| formula | functional | calculated band gap E_g [eV] |
|---|---|---|
| glaserite-type K3NaCr2O8 | HSE | 4.33 |